Within rMS-RPBEl, an isolated sheet of tetragonal OsO2Cl2 in I4/mmm (3 layers thick) (remark: doubtful) is found to have a magnetic moment of 0.0 μB per atom.
Within r2SCAN meta-GGA, a (0001)-oriented surface of hexagonal MnPt3 in P6_3/mmc (4.5 Å thick) is found to have a magnetic moment of 1.3 μB per atom.
A (010)-oriented surface of monoclinic ZrVS4 in Pc (6.0 Å thick) was studied in BLYP, where its magnetic moment equals 0.2 μB per atom.
The (010) surface of IrNi5 in Amm2 (7.6 Å film) was studied in HSE06 hybrid DFT, where its magnetic moment equals 0.9 μB per atom.
Within LDA+U, an isolated sheet of CdI2-type cobalt bromide (layer count 1) is found to have a magnetic moment of 1.0 μB per atom.
Within MGGAC, a (001)-oriented surface of cubic CrSbSe in P2_13 (12.6 Å thick) is found to have a magnetic moment of 1.0 μB per atom.
Within DFT (PBEsol), Ag2FeSnSe2S2 in Pc (remark: not the ground state) is found to have a magnetic moment of 0.5 μB per atom.
Within SOGGA, rhombohedral neodymium oxyfluoride is found to have a magnetic moment of 1.0 μB per atom.
Within optB86b-vdW, the (100) surface of CoPt3Ni2 in C2/m (12.9 Å film) is found to have a magnetic moment of 0.7 μB per atom.
Within DFT-LDA, a (11-20)-oriented surface of rhombohedral CuO2Br in R-3m (6.3 Å thick) is found to have a magnetic moment of 0.0 μB per atom.
Within DFT (PBEsol), a (010) film of CaMgO2 (about 9 Å thick, with Cu for the outermost Mg) is found to have a magnetic moment of 0.1 μB per atom.
Within optPBE-vdW, orthorhombic Zr2CrN3 in Immm is found to have a magnetic moment of 0.4 μB per atom.
A (010) thin film of Ag2Cu2TeO6 (thickness t ≈ 9 Å (ordered-cell indices), Cr substitution at the outermost Cu sites) was studied in r2SCAN meta-GGA, where its magnetic moment equals 0.3 μB per atom.
A (100)-oriented surface of tetragonal FePd2Ni5 in I4/mmm (3.6 Å thick) was studied in HSE06 hybrid DFT, where its magnetic moment equals 1.1 μB per atom.
Within DFT (PBEsol), a (100)-oriented surface of tetragonal KCeSe4 in P4/nbm (12.5 Å thick) is found to have a magnetic moment of 0.2 μB per atom.
A (110) film of MnPt2Al (about 12 Å thick, with Zn for the outermost Al) was studied in DFT (PBEsol), where its magnetic moment equals 1.1 μB per atom.
A (100)-oriented surface of tetragonal VGeSb in P4/nmm (5.4 Å thick) was studied in HSE06 hybrid DFT, where its magnetic moment equals 0.5 μB per atom.
Within r2SCAN meta-GGA, a (0001)-oriented surface of rhombohedral manganese(II) nitride in R-3c (6.8 Å thick) is found to have a magnetic moment of 1.5 μB per atom.
The (010) surface of MnFe6Al5 in Cmmm (18.0 Å film) was studied in BLYP, where its magnetic moment equals 0.5 μB per atom.
Within r2SCAN meta-GGA, a (001) thin film of FeNi2 (around 9 angstroms thick, outermost iron swapped out for manganese) is found to have a magnetic moment of 1.6 μB per atom.
Within HSE12s, a (11-20)-oriented surface of trigonal RbCrVCl6 in P312 (6.2 Å thick) is found to have a magnetic moment of 0.7 μB per atom.
Cs2MoOBr5 in I4mm was studied in r2SCAN meta-GGA, where its magnetic moment equals 0.1 μB per atom.
A (10-10) thin film of Mg2Co3Ga (thickness t ≈ 8 Å (ordered-cell indices), Cu substitution at the outermost Co sites) was studied in r2SCAN meta-GGA, where its magnetic moment equals 0.6 μB per atom.
Within r²SCAN+D3(BJ)-ATM, the (001) surface of VAlF5 in Immm (3.8 Å film) is found to have a magnetic moment of 0.4 μB per atom.